Computed values

compound  symmetry  method  remark  surface energy per unit area [J m⁻²]  lab value
(1 1 0)-oriented inverse spinel Al2NiO4 surface  Imma  r2SCAN+U  -  1.8  -
(1 1 0)-oriented tetragonal Ni6CuO12 surface  I41/amd  DFT-r2SCAN  -  1.2  -
(1 1 0)-oriented orthorhombic In2GeS surface  Pna21  DFT-r2SCAN  -  0.5  -
(11-21)-oriented hexagonal Mn3N surface  P6322  DFT-r2SCAN  -  1.6  -
(1 0 0)-oriented tetragonal ZnMgSi2As4 surface  I-4  DFT-r2SCAN  -  0.9  -
(0001)-oriented rhombohedral ScTlS2 surface  R-3m  r2SCAN+rVV10  may be polar  0.9  -
(0001)-oriented trigonal SiC surface  P3m1  DFT-r2SCAN  may be polar  2.7  SiC (phase not stated): mean surface energy = 2.8 J/m² (ceramic)
(0 1 0)-oriented gamma-TeO2 surface  -  DFT-r2SCAN  -  0.4  -